Computed values

Formula  Case  Method  Remark  Result
interstitial H in amorphous In-Ga-Zn oxide (In:Ga:Zn = 1:1:4)  156-atom sample no. 3  r²SCAN  a learned potential made the glass; not checked against measurements; the RPA puts such levels lower in energy  position of the (+1/-1) defect level below the bottom of the conduction band (energetically most favourable site for each charge, hydride centres only at -1) -0.99 eV
interstitial H in amorphous InGaZnO4 (cooled at 3 K/ps)  168-atom sample no. 8  HSE  a learned potential made the glass; not checked against measurements; the RPA puts such levels lower in energy  position of the (+1/-1) defect level below the bottom of the conduction band (energetically most favourable site for each charge, hydride centres only at -1) -0.80 eV; CTL (+1/-1) depth from the CBM, most stable site at each charge -0.77 eV
oxygen interstitial defect in amorphous In-Ga-Zn oxide of metal composition In:Ga:Zn = 4:1:1  at a site where it rests at charge 0 as a peroxide ion, with O bonded to In at 2.12 Å, In at 2.29 Å, and O bonded to Ga at 2.07 Å, In at 2.17 Å, In at 2.49 Å  HSE  a learned potential made the glass; not checked against measurements, and a related check on crystals missed; a single hole may be bound too weakly; one site in one model; includes a lasting rearrangement of the glass  Ec − ε(−1/−2) 1.11 eV; ε(−1/−2) − Ev 1.12 eV
interstitial O2 in a-InGaZnO with In:Ga:Zn = 5:1:6  at a site beside a void where it rests at charge 0 as a triplet O2 molecule, with O bonded to no metal, and O bonded to In at 2.60 Å  HSE  a learned potential made the glass; not checked against measurements, and a related check on crystals missed; one site in one model  Ec − ε(0/−2) 0.43 eV; Ec − ε(0/−1) 0.66 eV; Ec − ε(−1/−2) 0.19 eV